Relaxed structures from a DFT study of CH2CH2OH adsorbed on Rh(111) precovered with 9.9 F per nm²

They can include metastable forms and reference structures, such as a clean host or a free molecule. Learned potentials proposed many of the starting structures, and made any amorphous part.

A slab (C2F10H5ORh64), relaxed in rev-vdW-DF2 with the first 32 atoms held:
82
Lattice="10.7803 0 0 -5.3901 9.336 0 0 0 22.5" pbc="T T F"
Rh 0 1.556 6
Rh 2.695 1.556 6
Rh 5.39 1.556 6
Rh 8.085 1.556 6
Rh -1.347 3.89 6
Rh 1.347 3.89 6
Rh 4.043 3.89 6
Rh 6.738 3.89 6
Rh -2.695 6.224 6
Rh 0 6.224 6
Rh 2.695 6.224 6
Rh 5.39 6.224 6
Rh -4.043 8.558 6
Rh -1.348 8.558 6
Rh 1.348 8.558 6
Rh 4.043 8.558 6
Rh 1.347 0.778 8.2
Rh 4.043 0.778 8.2
Rh 6.738 0.778 8.2
Rh 9.433 0.778 8.2
Rh 0 3.112 8.2
Rh 2.695 3.112 8.2
Rh 5.39 3.112 8.2
Rh 8.085 3.112 8.2
Rh -1.347 5.446 8.2
Rh 1.347 5.446 8.2
Rh 4.043 5.446 8.2
Rh 6.738 5.446 8.2
Rh -2.695 7.78 8.2
Rh 0 7.78 8.2
Rh 2.695 7.78 8.2
Rh 5.39 7.78 8.2
Rh 0.012 0 10.37
Rh 2.688 0.002 10.353
Rh -1.324 2.345 10.38
Rh 1.339 2.342 10.386
Rh 4.024 2.337 10.382
Rh 6.744 2.33 10.42
Rh -2.685 4.685 10.381
Rh 0.006 4.68 10.407
Rh 2.689 4.662 10.4
Rh 5.375 4.682 10.384
Rh -4.047 7.013 10.355
Rh -1.355 7.011 10.42
Rh 1.342 6.982 10.397
Rh 4.042 6.995 10.412
Rh -0.002 9.318 10.377
Rh 2.708 9.315 10.38
Rh 0.004 1.62 12.543
Rh 2.68 1.605 12.51
Rh 5.418 1.557 12.522
Rh 8.074 1.567 12.516
Rh 6.734 3.844 12.514
Rh -1.354 3.888 12.536
Rh 4.055 3.867 12.539
Rh -2.684 6.191 12.526
Rh 5.35 6.197 12.547
Rh 4.01 8.548 12.529
Rh -4.045 8.566 12.496
Rh -1.3 8.585 12.546
Rh 1.356 8.565 12.531
Rh 1.374 3.93 12.636
Rh -0.009 6.223 12.553
Rh 2.676 6.211 12.57
F 4.453 0.71 14.148
F 9.226 0.926 14.12
F 1.4 1.048 14.137
F 6.714 5.236 14.09
F 5.101 7.647 14.133
F -2.72 7.768 14.061
F 4.372 3.63 14.434
F -1.591 3.807 14.448
F -0.245 6.387 14.458
F 1.481 8.557 14.506
O 2.556 6.317 14.624
C 1.435 4.065 14.74
H 1.996 7.145 14.815
H 0.35 4.144 14.905
H 1.815 3.075 15.029
C 2.219 5.159 15.447
H 3.178 4.779 15.807
H 1.622 5.545 16.287

A slab (C2F10H5ORh64), relaxed in rev-vdW-DF2 with the first 32 atoms held:
82
Lattice="10.7803 0 0 -5.3901 9.336 0 0 0 22.5" pbc="T T F"
Rh 0 1.556 6
Rh 2.695 1.556 6
Rh 5.39 1.556 6
Rh 8.085 1.556 6
Rh -1.347 3.89 6
Rh 1.347 3.89 6
Rh 4.043 3.89 6
Rh 6.738 3.89 6
Rh -2.695 6.224 6
Rh 0 6.224 6
Rh 2.695 6.224 6
Rh 5.39 6.224 6
Rh -4.043 8.558 6
Rh -1.348 8.558 6
Rh 1.348 8.558 6
Rh 4.043 8.558 6
Rh 1.347 0.778 8.2
Rh 4.043 0.778 8.2
Rh 6.738 0.778 8.2
Rh 9.433 0.778 8.2
Rh 0 3.112 8.2
Rh 2.695 3.112 8.2
Rh 5.39 3.112 8.2
Rh 8.085 3.112 8.2
Rh -1.347 5.446 8.2
Rh 1.347 5.446 8.2
Rh 4.043 5.446 8.2
Rh 6.738 5.446 8.2
Rh -2.695 7.78 8.2
Rh 0 7.78 8.2
Rh 2.695 7.78 8.2
Rh 5.39 7.78 8.2
Rh 2.691 4.662 10.339
Rh 8.072 0.004 10.363
Rh 10.755 0 10.387
Rh 1.345 2.328 10.424
Rh 4.053 2.344 10.414
Rh 9.42 2.323 10.402
Rh 6.736 2.357 10.355
Rh 0.004 4.659 10.4
Rh 5.372 4.68 10.415
Rh 8.086 4.659 10.392
Rh -1.338 7.004 10.409
Rh 1.362 6.994 10.367
Rh 4.03 6.995 10.365
Rh 6.728 6.979 10.373
Rh -2.699 9.327 10.423
Rh 0.008 9.332 10.373
Rh 5.424 1.581 12.523
Rh 8.059 1.596 12.537
Rh 1.303 3.861 12.528
Rh 4.059 3.873 12.536
Rh 6.729 3.901 12.545
Rh -0.034 6.199 12.5
Rh 2.695 6.229 12.502
Rh 5.446 6.255 12.541
Rh -4.068 8.538 12.512
Rh 1.379 8.569 12.514
Rh 4.015 8.594 12.505
Rh -0.041 1.548 12.555
Rh 2.662 1.483 12.565
Rh -1.353 3.882 12.612
Rh -2.667 6.181 12.571
Rh -1.395 8.551 12.56
F 2.709 3.043 14.085
F 1.263 5.394 14.104
F 4.057 5.484 14.067
F -0.039 7.819 14.098
F 3.349 0.352 14.226
F 6.708 1.351 14.177
F 5.952 7.634 14.194
F 2.918 8.315 14.193
F 0.019 1.365 14.47
F 6.461 4.1 14.517
C -1.356 3.933 14.718
O -2.711 6.006 14.683
H 7.274 5.384 14.803
H 8.626 3.224 14.978
H -0.381 3.53 15.025
H -0.718 5.972 15.196
C -1.583 5.308 15.292
H -1.826 5.221 16.369

A slab (C2F10H5ORh64), relaxed in rev-vdW-DF2 with the first 32 atoms held:
82
Lattice="10.7803 0 0 -5.3901 9.336 0 0 0 22.5" pbc="T T F"
Rh 0 1.556 6
Rh 2.695 1.556 6
Rh 5.39 1.556 6
Rh 8.085 1.556 6
Rh -1.347 3.89 6
Rh 1.347 3.89 6
Rh 4.043 3.89 6
Rh 6.738 3.89 6
Rh -2.695 6.224 6
Rh 0 6.224 6
Rh 2.695 6.224 6
Rh 5.39 6.224 6
Rh -4.043 8.558 6
Rh -1.348 8.558 6
Rh 1.348 8.558 6
Rh 4.043 8.558 6
Rh 1.347 0.778 8.2
Rh 4.043 0.778 8.2
Rh 6.738 0.778 8.2
Rh 9.433 0.778 8.2
Rh 0 3.112 8.2
Rh 2.695 3.112 8.2
Rh 5.39 3.112 8.2
Rh 8.085 3.112 8.2
Rh -1.347 5.446 8.2
Rh 1.347 5.446 8.2
Rh 4.043 5.446 8.2
Rh 6.738 5.446 8.2
Rh -2.695 7.78 8.2
Rh 0 7.78 8.2
Rh 2.695 7.78 8.2
Rh 5.39 7.78 8.2
Rh 10.769 0.011 10.337
Rh 8.086 4.662 10.339
Rh -4.043 7.01 10.344
Rh 8.07 0.007 10.42
Rh -1.338 2.347 10.416
Rh 1.331 2.335 10.388
Rh 4.021 2.32 10.402
Rh 6.736 2.327 10.396
Rh -0.004 4.66 10.383
Rh 2.681 4.676 10.39
Rh 5.391 4.664 10.401
Rh -1.359 6.992 10.391
Rh 1.327 6.998 10.422
Rh 4.034 7.008 10.409
Rh -2.706 9.324 10.38
Rh -0.016 9.316 10.4
Rh 2.695 1.548 12.511
Rh 8.012 1.546 12.538
Rh 1.365 3.889 12.546
Rh 4.042 3.875 12.55
Rh 6.703 3.858 12.504
Rh -2.709 6.232 12.495
Rh -0.003 6.215 12.543
Rh 2.688 6.222 12.541
Rh 5.372 6.2 12.507
Rh -4.035 8.544 12.502
Rh -1.367 8.538 12.538
Rh 4.009 8.549 12.525
Rh 0.02 1.587 12.558
Rh 5.328 1.567 12.611
Rh -1.315 3.912 12.559
Rh 1.308 8.554 12.568
F 9.435 0.801 14.078
F 7.895 3.009 14.136
F 6.819 5.521 14.098
F 5.43 7.814 14.069
F 1.56 1.082 14.167
F -0.891 5.29 14.176
F 2.803 6.296 14.443
F -1.684 8.282 14.425
F 1.492 3.802 14.52
F 1.392 8.611 14.481
O 3.996 3.909 14.619
C 4.966 1.643 14.7
H 4.048 1.065 14.881
H 3.008 3.816 14.854
H 5.835 1.061 15.048
C 4.914 3.016 15.309
H 5.885 3.527 15.3
H 4.567 2.948 16.356
